Simulation summary

Compound & Space group & Theory & V/N [Å³/atom] \\
\hline
Pt$_{2}$Co$_{5}$ & C2/m, monoclinic & EAM (force field) & 12.0 \\
Zn$_{3}$S$_{2}$Se & P31m, trigonal & Stillinger-Weber (force field) & 21.0 \\
CuAg$_{2}$NTe$_{4}$ & P-42$_{1}$m, tetragonal & r²SCAN & 25.6 \\
Al$_{2}$Au$_{8}$Mg & C2/m, monoclinic & PET-OMAD-S (machine-learned potential) & 16.5 \\